Si, substitutional In impurity complexed with a substitutional N impurity, charge 0, atom: N with 3 Si at 1.91 to 1.92 Å and 1 In at 2.51 Å, part of the defect
functional: HSE06 ΔSCF on r2SCAN geometries
remark: such values missed their lab check; one k-point can split like atoms by about 0.3 eV
core-level N 1s binding-energy shift (relative to N on Si's site at charge -1): 1.26 eV

4H-SiC, substitutional As on the Si site complexed with substitutional N on the C site, 4H polytype, charge 0, on the Si site with 4 C at 1.88 to 1.89 Å and the C site with 4 Si at 1.88 to 1.90 Å, atom: N with 3 Si at 1.73 to 1.77 Å, part of the defect
functional: HSE06 ΔSCF on r2SCAN geometries
remark: such values missed their lab check
core-level N 1s binding-energy shift (relative to N on C's site at charge +1): -2.60 eV

clean Rh(111) surface, N atom (bonded to 2 C and Si, and to Rh of the surface; one of 2 alike) of intact adsorbed SiMe2(NMe2)2, adsorption density 1.01 nm⁻²
functional: PBEsol ΔSCF on r2SCAN+rVV10 geometries
remark: not checked against measurements
core-level N 1s binding-energy shift (relative to N bonded to 2 C and Si in gaseous SiMe2(NMe2)2, after adding the adsorbate-free surface's work function): 1.17 eV

amorphous SiO2 bearing 4.1 fluorine atoms per square nanometer, N atom (bonded to H and 2 C; donating an H bond to F) of intact adsorbed imidazole, adsorption density 0.69 nm⁻²
functional: r2SCAN ΔSCF on r2SCAN+rVV10 geometries
remark: not checked against measurements; one small patch, and a learned potential made the glass; the surface is metastable, as it has a lower form
core-level N 1s binding-energy shift (relative to N bonded to H and 2 C in gaseous imidazole): 1.09 eV
initial-state part of the N 1s shift (relative to N bonded to H and 2 C in gaseous imidazole): 2.03 eV
final-state (screening) part of the N 1s shift (relative to N bonded to H and 2 C in gaseous imidazole): -0.94 eV

pseudomorphic Al0.25Ga0.75N/GaN(0001), N atom (bonded to 1 Al at 1.86 Å and 3 Ga at 1.96 to 1.99 Å; 2.4 Å from the defect's centre; 4.1 Å into the Al0.25Ga0.75N from the interface at the N face (000-1) of GaN) at interstitial H (charge -1; 5.4 Å into the Al0.25Ga0.75N from the interface at the N face (000-1) of GaN) in a stack
functional: r2SCAN ΔSCF on HSE06 geometries
remark: atoms' shifts narrowly missed their lab check; one small model of the interface; the alloy is an ordered stand-in; includes this model's interface dipole
core-level N 1s binding-energy shift (relative to the mean line inside the GaN without the defect): -0.67 eV

NH2/NH-terminated β-Si3N4(0001) with 6.0 NH2 nm⁻² and 6.0 NH nm⁻², N atom (in C4H14HfN3; bonded to 2 C and Hf; one of 2 alike) of the adsorbed product of the step N-Hf(NMe2)3* + NH3 → N-Hf(NH2)(NMe2)2* + HNMe2 (earlier: Hf(NMe2)4 binds at N-H and loses NMe2 as HNMe2), adsorption density 0.67 nm⁻²
functional: PBEsol ΔSCF on r2SCAN+rVV10 geometries
remark: not checked against measurements; the product may have lower forms
core-level N 1s binding-energy shift (relative to N bonded to 2 C and Hf in gaseous Hf(NMe2)4): -1.78 eV

structural model 2 of the SiO2 film on Si3N4, N atom (bonded to 1 N at 1.55 Å and 2 Si at 1.69 to 1.78 Å; 0.0 Å from the defect's centre; 5.3 Å into the amorphous Si3N4 from the interface) at an N dangling bond (backed by two Si) (charge +1; 5.3 Å into the amorphous Si3N4 from the interface) in a stack
functional: HSE06 ΔSCF
remark: atoms' shifts narrowly missed their lab check; one small model of the interface
core-level N 1s binding-energy shift (relative to the mean line inside the amorphous Si3N4 without the defect): 2.19 eV

pristine AlN (10-10) facet, N atom (in C6H18HfN3; bonded to 2 C and Hf) of the adsorbed product of the step Hf(NMe2)4 → Hf(NMe2)3* + NMe2*, adsorption density 1.08 nm⁻²
functional: r2SCAN ΔSCF on r2SCAN+rVV10 geometries
remark: not checked against measurements; the product may have lower forms
core-level N 1s binding-energy shift (relative to N bonded to 2 C and Hf in gaseous Hf(NMe2)4): 0.01 eV
initial-state part of the N 1s shift (relative to N bonded to 2 C and Hf in gaseous Hf(NMe2)4): 1.10 eV
final-state (screening) part of the N 1s shift (relative to N bonded to 2 C and Hf in gaseous Hf(NMe2)4): -1.09 eV

GaN, substitutional S on the N site complexed with H at an interstitial site, charge 0, atom: N with 4 Ga at 1.91 to 1.97 Å, 2.4 Å from the defect
functional: PBEsol ΔSCF on r2SCAN geometries
remark: such values missed their lab check
core-level N 1s binding-energy shift (relative to the perfect crystal): -0.37 eV

Al0.25Ga0.75N/Si3N4 heterostructure formed on the polar surfaces of Al0.25Ga0.75N, N atom (bonded to 3 Si at 1.74 to 1.78 Å; 2.4 Å from the defect's centre; 5.7 Å into the amorphous Si3N4 from the interface at the metal face (0001) of Al0.25Ga0.75N) at interstitial H (charge -1; 4.9 Å into the amorphous Si3N4 from the interface at the metal face (0001) of Al0.25Ga0.75N) in a stack
functional: HSE06 ΔSCF
remark: atoms' shifts narrowly missed their lab check; one small model of the interface
core-level N 1s binding-energy shift (relative to the same atom without the defect): -1.07 eV

bare Co(0001), N atom (in C2H6N; bonded to 2 C, and to 2 Co of the surface) of the adsorbed product of the step SiMe3* → SiMe2* + Me* (earlier: SiMe3(NMe2) dissociates at its bond to NMe2), coverage 1.19 per nm²
functional: PBEsol ΔSCF on r2SCAN+rVV10 geometries
remark: not checked against measurements; the product may have lower forms
core-level N 1s binding-energy shift (relative to N bonded to 2 C and Si in gaseous SiMe3(NMe2), after adding the adsorbate-free surface's work function): -0.59 eV

monoclinic ZrO2, N at an interstitial site, charge +1, atom: N with 2 O at 1.46 to 1.51 Å and 2 Zr at 2.16 to 2.47 Å, part of the defect
functional: PBEsol ΔSCF on r2SCAN geometries
remark: such values missed their lab check
core-level N 1s binding-energy shift (relative to N on O's site at charge -1): 5.14 eV

bare, unpassivated (0001) surface of the α polymorph of Al2O3, N atom (bonded to 2 C and Si) of intact adsorbed SiH(NMe2)3, adsorption density 0.73 nm⁻²
functional: r2SCAN ΔSCF on r2SCAN+rVV10 geometries
remark: not checked against measurements
core-level N 1s binding-energy shift (relative to N bonded to 2 C and Si in gaseous SiH(NMe2)3): 1.04 eV
initial-state part of the N 1s shift (relative to N bonded to 2 C and Si in gaseous SiH(NMe2)3): 1.87 eV
final-state (screening) part of the N 1s shift (relative to N bonded to 2 C and Si in gaseous SiH(NMe2)3): -0.83 eV

surface-hydroxylated m-HfO2(-111) (2.3 OH_t and 2.3 OH_br per nm²), N atom (in C2H7HfNO; bonded to 2 C and Hf, and to Hf of the surface) of the adsorbed product of the step (O)2Hf(NMe2)2* + H2O → (O)2Hf(NMe2)(OH)* + HNMe2 (earlier: Hf(NMe2)4 binds at O-H and loses NMe2 as HNMe2, then the grafted group loses NMe2 as HNMe2 to another O-H), adsorption density 0.76 nm⁻²
functional: HSE06 ΔSCF on r2SCAN+rVV10 geometries
remark: not checked against measurements; the product may have lower forms
core-level N 1s binding-energy shift (relative to N bonded to 2 C and Hf in gaseous Hf(NMe2)4): 0.31 eV

Ru(0001) surface with a 1/4 ML p(2×2) oxygen adlayer in hcp hollow sites, N atom (in C2H6N; bonded to 2 C, and to 2 Ru of the surface) of the adsorbed product of the step Hf(NMe2)4 → Hf(NMe2)3* + NMe2*, adsorption density 0.99 nm⁻²
functional: r2SCAN ΔSCF on r2SCAN+rVV10 geometries
remark: not checked against measurements; the product may have lower forms
core-level N 1s binding-energy shift (relative to N bonded to 2 C and Hf in gaseous Hf(NMe2)4, after adding the adsorbate-free surface's work function): 0.80 eV
initial-state part of the N 1s shift (relative to N bonded to 2 C and Hf in gaseous Hf(NMe2)4, after adding the adsorbate-free surface's work function): 3.58 eV
final-state (screening) part of the N 1s shift (relative to N bonded to 2 C and Hf in gaseous Hf(NMe2)4, after adding the adsorbate-free surface's work function): -2.78 eV

bare GaAs(110), N atom (in C6H18HfN3; bonded to 2 C and Hf; one of 2 alike) of the adsorbed product of the step Hf(NMe2)4 → Hf(NMe2)3* + NMe2*, coverage 0.74 per nm²
functional: r2SCAN ΔSCF on r2SCAN+rVV10 geometries
remark: not checked against measurements; the product may have lower forms
core-level N 1s binding-energy shift (relative to N bonded to 2 C and Hf in gaseous Hf(NMe2)4): 0.24 eV
initial-state part of the N 1s shift (relative to N bonded to 2 C and Hf in gaseous Hf(NMe2)4): 1.80 eV
final-state (screening) part of the N 1s shift (relative to N bonded to 2 C and Hf in gaseous Hf(NMe2)4): -1.56 eV